{"formula": "ordered Ba0.5Sr0.5Ni2Ge", "sg": "P-6m2", "xc": "DFT (r2SCAN)", "Sr quadrupolar coupling magnitude [MHz]": 66.4, "highest-frequency Sr NQR line [MHz]": 11.1, "principal EFG component Vzz at the Ge site [×10²¹ V/m²]": 12.5, "EFG asymmetry (Ge)": 0.00, "Ge quadrupolar coupling magnitude [MHz]": 59.2, "highest-frequency Ge NQR line [MHz]": 9.87}
{"formula": "NbVSn4", "sg": "I4/mcm", "xc": "DFT (r2SCAN)", "unsigned on-site spin magnetic moment (Nb, w/ SOC) [Bohr magnetons]": 1.12, "unsigned on-site spin magnetic moment (V, w/ SOC) [Bohr magnetons]": 1.57, "total spin magnetic moment with spin-orbit coupling [μB per formula unit]": 0.06}
{"formula": "Na5GeAs3", "sg": "P2_1/c", "xc": "DFT (r2SCAN)", "average Bader charge of Na [e]": 0.81, "average Bader charge of Ge [e]": 0.39, "average Bader charge of As [e]": -1.48}
{"formula": "HfFe4Pd", "sg": "F-43m", "xc": "DFT (r2SCAN)", "E_form [eV/atom]": -0.17}
{"formula": "HfZr2IrCu2Al3", "sg": "Amm2", "xc": "DFT (r2SCAN)", "compression modulus [GPa]": 146}
{"formula": "Cs2Pb3HgBr8", "sg": "R3m", "xc": "r2SCAN+rVV10", "normalized first moment of the occupied Hg 5d projected density of states about the VBM [eV]": -4.19, "number of 4p electrons per bromine atom in filled states": 5.5, "normalized first moment of the occupied Br 4p projected density of states about the VBM [eV]": -1.91}
{"formula": "Ba5Al", "sg": "P4/mmm", "xc": "DFT (r2SCAN)", "number of 5p electrons per barium atom in filled states": 6.0, "barycentre of the filled part of the Ba 5p band referenced to the Fermi energy [eV]": -14.66, "number of 3p electrons per aluminum atom in filled states": 2.9, "barycentre of the filled part of the Al 3p band referenced to the Fermi energy [eV]": -0.94}
{"formula": "ordered Na0.5Li0.5AsS2", "sg": "P1", "xc": "DFT (r2SCAN)", "mean atomic volume [Å3/atom]": 21.9}